First-principles data

r²SCAN run on Si substituting for Hf at the (101) twin boundary in monoclinic HfO2, substituting for Hf 3.4 Å from the boundary plane, charge 0, one solute atom per 0.82 nm² (remark: not checked against measurements) finished: segregation energy from a substitutional site in bulk HfO2 (negative if bound) = -0.02 eV